PBE0-D3(BJ) on r2SCAN+rVV10 geometries gives the reaction B-O + HCl → B-Cl + H-O of one molecule with one B-O bond in Si28B6P4O75 glass (a borophosphosilicate with Si, B and P in the atomic proportions 14:3:2) (B–O scission at a site chosen as representative, 1.35 Å bond, target B bound to 3 O, leaving-group O shared by 1 B and 1 Si with a bridging angle of 142°) (remark: the glass is a bond-switching model; the highest of 2 saddles) a calculated Γ-point band gap of the cell at the transition state of 7.51 eV.

PBE0-D3(BJ) on r2SCAN+rVV10 geometries gives the reaction Si-CH3 + HBr → Si-Br + CH4 of one molecule with one Si-CH3 bond in amorphous SiCN:H dielectric whose H atomic fraction is 39% (represented by Si36N22C28H54) (scission of one 1.87 Å bond chosen for its low-lying transition state, with 1 N and 3 C around the attacked silicon and 3 H and 1 Si around the leaving carbon, whose other bonds lie 111°, 111° and 112° from it) (remark: the glass is a bond-switching model; the highest of 2 saddles; a higher saddle may lie on the way) a calculated Γ-point band gap of the cell at the transition state of 5.35 eV.

r2SCAN+rVV10 predicts that the reaction Si-N + H2 → Si-H + H-N of one molecule with one Si-N bond in amorphous Si40O40N18C10H14 cell representing SiOCN with 11 at.% H (at one 1.74 Å bond picked for a low transition state, with the attacked Si bonded to 1 O, 1 N and 2 C, and the leaving N to 1 H and 2 Si at angles of 113° and 121° to the bond) (remark: the glass is a bond-switching model) has a calculated band gap at Γ of the host cell before the molecule is added of 4.89 eV, a calculated E_g(Γ) of the cell in the reactant complex of 4.96 eV and a calculated Γ-point band gap of the product supercell of 4.82 eV.

r2SCAN+rVV10 gives the reaction Si-CH3 + HF → Si-F + CH4 of one molecule with one Si-CH3 bond in a-SiC:H (42 at.% H, Si40C44H60) (at one 1.89 Å bond picked for a low product, with the attacked Si bonded to 4 C, and the leaving C to 3 H and 1 Si at angles of 104°, 109° and 122° to the bond) (remark: the glass is a bond-switching model) a calculated band gap at Γ of the host cell before the molecule is added of 2.92 eV, a calculated E_g(Γ) of the cell in the reactant complex of 2.92 eV, a calculated Γ-point band gap of the cell at the transition state of 2.87 eV and a calculated Γ-point band gap of the product supercell of 2.93 eV.

PBE0-D3(BJ) on r2SCAN+rVV10 geometries predicts that the reaction Si-N + H2 → Si-H + H-N of one molecule with one Si-N bond in silicon-rich hydrogenated amorphous silicon nitride (SiN:H) with 13% H (modelled as Si52N56H16) (at one 1.75 Å bond picked as typical, with the attacked Si bonded to 4 N, and the leaving N to 3 Si at angles of 125° and 127° to the bond) (remark: the glass is a bond-switching model) has a calculated band gap at Γ of the host cell before the molecule is added of 3.99 eV, a calculated E_g(Γ) of the cell in the reactant complex of 3.99 eV and a calculated Γ-point band gap of the product supercell of 4.01 eV.

PBE0-D3(BJ) on r2SCAN+rVV10 geometries gives the reaction Ti-O + H2O → Ti-OH + H-O of one molecule with one Ti-O bond in amorphous TiSi2O6 (at one 1.8 Å bond picked as typical, with the attacked Ti bonded to 5 O, and the leaving O to 1 Si and 1 Ti at an angle of 123° to the bond) (remark: a learned potential made the glass) a calculated band gap at Γ of the host cell before the molecule is added of 5.93 eV and a calculated E_g(Γ) of the cell in the reactant complex of 5.88 eV.

PBE0-D3(BJ) on r2SCAN+rVV10 geometries gives the reaction Si-O + NH3 → Si-NH2 + H-O of one molecule with one Si-O bond in porous organosilicate glass (SiCOH) with two methyl groups to three Si (modelled as Si27C18O45H54) (at one 1.63 Å bond picked as typical, with the attacked Si bonded to 4 O, and the leaving O to 2 Si at an angle of 137° to the bond) (remark: the glass is a bond-switching model) a calculated band gap at Γ of the host cell before the molecule is added of 7.77 eV, a calculated E_g(Γ) of the cell in the reactant complex of 6.72 eV, a calculated Γ-point band gap of the cell at the transition state of 6.56 eV and a calculated Γ-point band gap of the product supercell of 7.39 eV.

r2SCAN+rVV10 gives the reaction As-As + H2O → As-OH + H-As of one molecule with one As-As bond in amorphous As2Se3 network (at one 2.48 Å bond picked as typical, with the attacked As bonded to 2 Se and 1 As, and the leaving As to 2 Se and 1 As at angles of 87° and 88° to the bond) (remark: a learned potential made the glass) a calculated band gap at Γ of the host cell before the molecule is added of 1.53 eV, a calculated E_g(Γ) of the cell in the reactant complex of 1.54 eV, a calculated Γ-point band gap of the cell at the transition state of 1.25 eV and a calculated Γ-point band gap of the product supercell of 1.52 eV.

r2SCAN+rVV10 predicts that the reaction Si-C + H2O → Si-OH + H-C of one molecule with one Si-C bond in SiCO glass without hydrogen (carbon content 9 at.%, represented by Si42C10O64) (attack at Si with 2 O and 2 C nearest neighbors, breaking a typical 1.89 Å bond to C, which has 4 Si neighbors and bond angles of 84°, 103° and 112° with that bond) (remark: the glass is a bond-switching model) has a calculated band gap at Γ of the host cell before the molecule is added of 5.29 eV, a calculated E_g(Γ) of the cell in the reactant complex of 5.30 eV, a calculated Γ-point band gap of the cell at the transition state of 4.55 eV and a calculated Γ-point band gap of the product supercell of 5.23 eV.

PBE0-D3(BJ) on r2SCAN+rVV10 geometries gives the reaction Si-O + HBr → Si-Br + H-O of one molecule with one Si-O bond in organosilicate glass (SiCOH) with 25% of its bridges as Si-CH2-Si (Si32C16O48H32 model) (single site chosen for a low-energy transition state: bond length 1.63 Å, Si under attack with 3 O and 1 C neighbors, departing O with 2 Si neighbors and a bond angle of 130°) (remark: the glass is a bond-switching model) a calculated band gap at Γ of the host cell before the molecule is added of 7.01 eV and a calculated E_g(Γ) of the cell in the reactant complex of 7.01 eV.

PBE0-D3(BJ) on r2SCAN+rVV10 geometries predicts that the reaction Ge-S + H2O → Ge-OH + H-S of one molecule with one Ge-S bond in amorphous GeS2 network (attack on the Ge of an GeS3 unit at one 2.15 Å bond chosen for a low saddle point, leaving S shared by 2 Ge with a bridging angle of 105°) (remark: a learned potential made the glass; the attacked bond doesn't fully break) has a calculated Γ-point band gap of the cell at the transition state of 3.16 eV and a calculated Γ-point band gap of the product supercell of 3.00 eV.

PBE0-D3(BJ) on r2SCAN+rVV10 geometries gives the reaction Si-CH3 + H2O → Si-OH + CH4 of one molecule with one Si-CH3 bond in OSG (SiCOH) with one methyl group per three Si atoms (modeled as Si30C10O55H30) (one site picked for a low-lying product, d(Si–C) = 1.83 Å, attacked Si bound to 3 O + 1 C, leaving C to 3 H + 1 Si, ∠Si–C–X = 109°, 112°, 113°) (remark: the glass is a bond-switching model) a calculated band gap at Γ of the host cell before the molecule is added of 7.95 eV, a calculated E_g(Γ) of the cell in the reactant complex of 7.60 eV, a calculated Γ-point band gap of the cell at the transition state of 7.22 eV and a calculated Γ-point band gap of the product supercell of 8.05 eV.

PBE0-D3(BJ) on r2SCAN+rVV10 geometries predicts that the reaction Hf-O + HCl → Hf-Cl + H-O of one molecule with one Hf-O bond in amorphous HfO2 network (local geometry of one site picked for low-energy transition and final states: 1.92 Å bond from the attacked Hf (7 O ligands) to the leaving O (bound to 2 Hf, 113° apart)) (remark: a learned potential made the glass) has a calculated band gap at Γ of the host cell before the molecule is added of 6.44 eV.

r2SCAN+rVV10 predicts that the reaction Si-O + NH3 → Si-NH2 + H-O of one molecule with one Si-O bond in phosphosilicate glass (P/Si molar ratio 0.125, simulated as Si32P4O74) (at one 1.63 Å bond picked for a low transition state and for a low product, with the attacked Si bonded to 4 O, and the leaving O to 1 P and 1 Si at an angle of 155° to the bond) (remark: the glass is a bond-switching model) has a calculated band gap at Γ of the host cell before the molecule is added of 5.85 eV, a calculated E_g(Γ) of the cell in the reactant complex of 5.72 eV and a calculated Γ-point band gap of the product supercell of 4.36 eV.

PBE0-D3(BJ) on r2SCAN+rVV10 geometries predicts that the reaction Al-O + H2O → Al-OH + H-O of one molecule with one Al-O bond in amorphous Al3O3N network (one representative scissile bond of 1.84 Å making angles of 112° and 141° at O, first shells: 3 O and 1 N around the attacked Al, 3 Al around the leaving O) (remark: a learned potential made the glass) has a calculated band gap at Γ of the host cell before the molecule is added of 5.61 eV.

PBE0-D3(BJ) on r2SCAN+rVV10 geometries predicts that the reaction Si-O + HCl → Si-Cl + H-O of one molecule with one Si-O bond in fluorinated silicate glass (SiOF) containing 7 at.% F (Si36F8O68 cell) (at one 1.62 Å bond picked for a low product, with the attacked Si bonded to 1 F and 3 O, and the leaving O to 2 Si at an angle of 135° to the bond) (remark: the glass is a bond-switching model) has a calculated band gap at Γ of the host cell before the molecule is added of 8.41 eV, a calculated E_g(Γ) of the cell in the reactant complex of 7.90 eV, a calculated Γ-point band gap of the cell at the transition state of 7.24 eV and a calculated Γ-point band gap of the product supercell of 8.39 eV.

PBE0-D3(BJ) on r2SCAN+rVV10 geometries predicts that the reaction Si-Si + HF → Si-F + H-Si of one molecule with one Si-Si bond in amorphous SiOₓ with x = 1.75 (modelled as Si40O70) (at one 2.32 Å bond picked as typical, with the attacked Si bonded to 3 O and 1 Si, and the leaving Si to 2 O and 2 Si at angles of 106°, 106° and 117° to the bond) (remark: the glass is a bond-switching model) has a calculated band gap at Γ of the host cell before the molecule is added of 6.75 eV, a calculated E_g(Γ) of the cell in the reactant complex of 6.82 eV, a calculated Γ-point band gap of the cell at the transition state of 6.62 eV and a calculated Γ-point band gap of the product supercell of 7.31 eV.

PBE0-D3(BJ) on r2SCAN+rVV10 geometries predicts that the reaction Si-N + H2S → Si-SH + H-N of one molecule with one Si-N bond in amorphous Si3N4 network (single reaction site chosen for low E_TS and low E_product, 1.65 Å bond, first shell of attacked Si: 4 N, of leaving N: 3 Si, θ at N = 118° and 132° relative to the bond) (remark: a learned potential made the glass) has a calculated band gap at Γ of the host cell before the molecule is added of 4.89 eV.

PBE0-D3(BJ) on r2SCAN+rVV10 geometries gives the reaction B-C + HF → B-F + H-C of one molecule with one B-C bond in amorphous SiBCN with 8% H (modelled as Si28B24N54C8H10) (at one 1.61 Å bond picked as typical, with the attacked B bonded to 2 N and 1 C, and the leaving C to 1 B and 3 Si at angles of 102°, 110° and 132° to the bond) (remark: the glass is a bond-switching model; this glass's gap and easiest reactions may be those of defects) a calculated band gap at Γ of the host cell before the molecule is added of 4.30 eV, a calculated E_g(Γ) of the cell in the reactant complex of 4.32 eV, a calculated Γ-point band gap of the cell at the transition state of 4.27 eV and a calculated Γ-point band gap of the product supercell of 4.29 eV.

r2SCAN+rVV10 predicts that the reaction Si-N + H2O → Si-OH + H-N of one molecule with one Si-N bond in hydrogenated amorphous silicon carbonitride (SiCN:H) with 21% H (modelled as Si46N32C26H28) (at one 1.79 Å bond picked for a low transition state and for a low product, with the attacked Si bonded to 1 H and 3 N, and the leaving N to 3 Si at angles of 89° and 120° to the bond) (remark: the glass is a bond-switching model; this glass's gap and easiest reactions may be those of defects) has a calculated band gap at Γ of the host cell before the molecule is added of 1.75 eV, a calculated E_g(Γ) of the cell in the reactant complex of 1.77 eV and a calculated Γ-point band gap of the product supercell of 1.89 eV.

PBE0-D3(BJ) on r2SCAN+rVV10 geometries gives the reaction Si-CH3 + NH3 → Si-NH2 + CH4 of one molecule with one Si-CH3 bond in organosilicate glass (SiCOH) with one methyl group to each Si (modelled as Si22C22O33H66) (at one 1.83 Å bond picked as typical, with the attacked Si bonded to 3 O and 1 C, and the leaving C to 3 H and 1 Si at angles of 110°, 111° and 111° to the bond) (remark: the glass is a bond-switching model; the molecule splits at another bond first) a calculated Γ-point band gap of the product supercell of 6.95 eV.

r2SCAN+rVV10 gives the reaction Hf-O + H2O → Hf-OH + H-O of one molecule with one Hf-O bond in amorphous HfSiO4 (at one 1.98 Å bond picked as typical, with the attacked Hf bonded to 6 O, and the leaving O to 1 Si and 1 Hf at an angle of 134° to the bond) (remark: a learned potential made the glass; the attacked bond doesn't fully break) a calculated Γ-point band gap of the cell at the transition state of 4.56 eV and a calculated Γ-point band gap of the product supercell of 4.57 eV.